Computed values

rev-vdW-DF2 run on the reaction cyclo[C(CH2)CHCHCHCH]* + O* → cyclo[C(CH)CHCHCHCH]* + OH* on Ru(0001) (remark: this method missed its lab check) finished: activation barrier from the separately adsorbed reactants = 1.76 eV
RPBE//rev-vdW-DF2 run on reaction Mo(C6H6)* + O* → Mo* + cyclo[CH(O)CHCHCHCHCH]* on Mo(110) (remark: only an estimate, as no saddle converged) finished: activation barrier from the separately adsorbed reactants = 2.04 eV